Within r²SCAN+rVV10, polar orthorhombic (Pca21) Hf0.5Zr0.5O2 with Ca on 3.12% of the cation sites and compensating vacancies on 1.56% of the O sites (clamped to the polar phase's (111) plane at +3% biaxial strain, in its own lowest orientation, one quasi-random Zr16Hf15CaO63 cell) is found to have a mean Bader charge on Ca atoms of 1.59 e, a mean Bader charge on Hf atoms of 2.73 e, a mean Bader charge on Zr atoms of 2.69 e and a mean Bader charge on O atoms of -1.36 e.
tetragonal P42/nmc ZrO₂ with Ca substituting 3.12% of the cation sites and charge-compensating vacancies on 1.56% of the O sites (clamped to the polar phase's (001) plane at -1% biaxial strain, in its own lowest orientation, one quasi-random Zr31CaO63 cell) was studied in r²SCAN+rVV10, where its mean Bader charge on Ca atoms equals 1.58 e, its mean Bader charge on Zr atoms equals 2.69 e and its mean Bader charge on O atoms equals -1.35 e.
Within r²SCAN+rVV10, antipolar orthorhombic (Pbca) HfO₂ doped with 3.12 cat.% Ca, charge-compensated by oxygen vacancies on 1.56% of the O sites (clamped to the polar phase's (001) plane at +1% biaxial strain, in its own lowest orientation, one quasi-random Hf31CaO63 cell) is found to have a mean Bader charge on Ca atoms of 1.58 e, a mean Bader charge on Hf atoms of 2.73 e and a mean Bader charge on O atoms of -1.37 e.
Within r²SCAN+rVV10, polar orthorhombic (Pca21) HfO₂ with Ca on 6.25% of the cation sites and compensating vacancies on 3.12% of the O sites ((111) film at -2% biaxial strain, one quasi-random Hf30Ca2O62 cell) is found to have a mean Bader charge on Ca atoms of 1.58 e, a mean Bader charge on Hf atoms of 2.72 e and a mean Bader charge on O atoms of -1.37 e.
Within r²SCAN+rVV10, monoclinic (P21/c) Hf0.5Zr0.5O2 with Ca on 6.25% of the cation sites and compensating vacancies on 3.12% of the O sites (stress-free, one quasi-random Hf15Zr15Ca2O62 cell) is found to have a mean Bader charge on Ca atoms of 1.58 e, a mean Bader charge on Hf atoms of 2.72 e, a mean Bader charge on Zr atoms of 2.67 e and a mean Bader charge on O atoms of -1.36 e.
Within r²SCAN+rVV10, monoclinic (P21/c) Hf0.5Zr0.5O2 with Ca on 3.12% of the cation sites, compensating vacancies on 1.56% of the O sites and uncompensated vacancies on 1.56% of the O sites (stress-free, one quasi-random Zr16Hf15CaO62 cell) is found to have a mean Bader charge on Ca atoms of 1.57 e, a mean Bader charge on Hf atoms of 2.70 e, a mean Bader charge on Zr atoms of 2.62 e and a mean Bader charge on O atoms of -1.35 e.
calcium-doped HfO₂, monoclinic P21/c polymorph, 3.12% cation-site substitution, 1.56% of O sites vacant as compensation (stress-free, one quasi-random Hf31CaO63 cell) was studied in r²SCAN+rVV10, where its mean Bader charge on Ca atoms equals 1.57 e, its mean Bader charge on Hf atoms equals 2.72 e and its mean Bader charge on O atoms equals -1.36 e.
tetragonal P42/nmc ZrO₂ with Ca substituting 6.25% of the cation sites and charge-compensating vacancies on 3.12% of the O sites (clamped to the polar phase's (111) plane at -2% biaxial strain, in its own lowest orientation, one quasi-random Zr30Ca2O62 cell) was studied in r²SCAN+rVV10 (remark: the tetragonal cell is distorted, and is tetragonal only on average), where its mean Bader charge on Ca atoms equals 1.59 e, its mean Bader charge on Zr atoms equals 2.69 e and its mean Bader charge on O atoms equals -1.35 e.
calcium-doped Hf₀.₅Zr₀.₅O₂, monoclinic P21/c polymorph, 6.25% cation-site substitution, 3.12% of O sites vacant as compensation (clamped to the polar phase's (111) plane at 0% biaxial strain, in its own lowest orientation, one quasi-random Hf15Zr15Ca2O62 cell) was studied in r²SCAN+rVV10 (remark: the monoclinic phase is strongly distorted), where its mean Bader charge on Ca atoms equals 1.59 e, its mean Bader charge on Hf atoms equals 2.72 e, its mean Bader charge on Zr atoms equals 2.68 e and its mean Bader charge on O atoms equals -1.36 e.
Within r²SCAN+rVV10, antipolar orthorhombic (Pbca) Hf0.5Zr0.5O2 with Ca on 9.38% of the cation sites and compensating vacancies on 4.69% of the O sites (stress-free, one quasi-random Zr15Hf14Ca3O61 cell) is found to have a mean Bader charge on Ca atoms of 1.59 e, a mean Bader charge on Hf atoms of 2.72 e, a mean Bader charge on Zr atoms of 2.68 e and a mean Bader charge on O atoms of -1.36 e.
Within r²SCAN+rVV10, tetragonal P42/nmc ZrO₂ with Ca substituting 3.12% of the cation sites and charge-compensating vacancies on 1.56% of the O sites (stress-free, one quasi-random Zr31CaO63 cell) is found to have a mean Bader charge on Ca atoms of 1.58 e, a mean Bader charge on Zr atoms of 2.69 e and a mean Bader charge on O atoms of -1.35 e.